[r2SCAN+rVV10, with independent particles] SrHg₂In₂ intermetallic (#139): film's extinction coefficient k at 248 nm = 2.35, film's refractive index n at 248 nm = 0.71
[r2SCAN+rVV10, with independent particles] yttrium bismuth selenide (YBiSe₂) (#166): film's extinction coefficient k at 248 nm = 1.32, film's refractive index n at 248 nm = 1.75
[r2SCAN+D4, with independent particles] 1T-RhTe₂: film's extinction coefficient k at 248 nm = 1.99, film's refractive index n at 248 nm = 1.31
[r2SCAN, with independent particles] ullmannite-type PdSbS (P213): film's extinction coefficient k at 248 nm = 1.96, film's refractive index n at 248 nm = 1.73
[r2SCAN, with independent particles] palladium tin selenide (PdSnSe) (#198): film's extinction coefficient k at 248 nm = 2.17, film's refractive index n at 248 nm = 1.67
[r2SCAN+U with the gap of HSE06, with independent particles] NiAsO₃ (#162): film's extinction coefficient k at 248 nm = 0.81, film's refractive index n at 248 nm = 2.33
[r2SCAN+U with the gap of HSE06, with independent particles] CaFeSi₄O₁₀ (#130): film's extinction coefficient k at 248 nm = 0.01, film's refractive index n at 248 nm = 1.74
[r2SCAN with the gap of HSE06, with independent particles] magnesium ruthenium oxide (MgRu₂O₆) (#136): film's extinction coefficient k at 248 nm = 1.19, film's refractive index n at 248 nm = 1.62
[r2SCAN, with independent particles] thorium iridium boride (ThIr₃B₂) (#191): film's extinction coefficient k at 248 nm = 2.11, film's refractive index n at 248 nm = 2.34
[r2SCAN, with independent particles] indium bismuth telluride (In₂BiTe) (#166): film's extinction coefficient k at 248 nm = 2.14, film's refractive index n at 248 nm = 1.13
[r2SCAN, with independent particles] Ti₂ON (#123): film's extinction coefficient k at 248 nm = 0.73, film's refractive index n at 248 nm = 2.06
[r2SCAN, with independent particles] titanium tungsten boride (TiWB₂) (#38): film's extinction coefficient k at 248 nm = 2.49, film's refractive index n at 248 nm = 2.67